DFT results

Formula & Symmetry & System & Theory & Remark & Result \\
\hline
beta-NaS & P63/mmc & +0.5% biaxial strain in the (0001) plane & DFT (PBEsol) & - & strain energy per atom 0.083 meV atom⁻¹; mean in-plane normal stress in the tension-positive convention 0.371 GPa \\
Pb2ZrSnO6 & #107 & -0.5% (001) biaxial strain & DFT (PBE) & - & strain energy per atom 0.631 meV atom⁻¹; mean in-plane normal stress in the tension-positive convention -1.175 GPa \\
Au3Ag4In5 & #8 & biaxially strained by -2.25% in the (010) plane, cell otherwise fixed & DFT (PBEsol) & doubtful & strain energy per atom 13.03 meV atom⁻¹ \\
ordered Ge0.375Si0.625 & #6 & -0.8% strain applied along the [100] axis & PET-OMat-S (machine-learned potential) & - & strain energy per atom 0.581 meV atom⁻¹; tension-positive uniaxial stress -1.084 GPa \\
In2GaAlN4 & Cm & +1.5% uniaxial strain along [100] & GFN1-xTB (tight binding) & - & strain energy per atom 0.904 meV atom⁻¹; tension-positive uniaxial stress 1.483 GPa \\
MoReS2Te2 & #44 & biaxially strained by +3% in the (001) plane, cell otherwise fixed & DFT (PBE) & - & strain energy per atom 15.43 meV atom⁻¹; mean in-plane normal stress in the tension-positive convention 3.438 GPa \\
beta-quartz silicon dioxide & - & biaxially strained by +3% in the (10-10) plane, cell otherwise fixed & MACE-MPA-0 (machine-learned potential) & - & strain energy per atom 24.24 meV atom⁻¹; mean in-plane normal stress in the tension-positive convention 8.795 GPa \\
ordered TiSi0.5Ge0.5O4 & #71 & +1.5% (001) biaxial strain & PET-MAD-S 1.6 (machine-learned potential) & - & strain energy per atom 9.297 meV atom⁻¹; mean in-plane normal stress in the tension-positive convention 10.08 GPa \\
sillimanite (Al2SiO5) & #62 & -1% strain applied along the [001] axis & rigid-ion Morse (force field) & - & strain energy per atom 0.790 meV atom⁻¹; tension-positive uniaxial stress -2.508 GPa \\
B2AlP2As & P3m1 & +2.4% uniaxial strain along [0001], other dimensions held & PBE+D3 & - & strain energy per atom 7.838 meV atom⁻¹; tension-positive uniaxial stress 6.747 GPa \\
ordered In0.75Ga0.25Se0.5S0.5 & #156 & +4.5% (0001) biaxial strain & PBE+D3(BJ) & - & strain energy per atom 24.63 meV atom⁻¹; mean in-plane normal stress in the tension-positive convention 3.092 GPa \\
WS2 & - & sheet, +0.8% uniaxial strain in its plane, at right angles to a shortest lattice vector & Stillinger-Weber (force field) & - & strain energy per atom 0.696 meV atom⁻¹; uniaxial stress (tension positive) 0.981 N/m \\